Calculated properties

As measured, Li3PO4 (Pmn21) has a refractive index of 1.557 (lithiophosphate, at 589 nm, middle principal value). r2SCAN with independent particles and HSE06's gap, at long wavelengths gives beta-lithium phosphate (gap: HSE06, wavelength: 589, thickness: 500) an independent-particle refractive index in the long-wavelength limit of 1.56 and a long-wavelength birefringence in the independent-particle approximation of 0.003.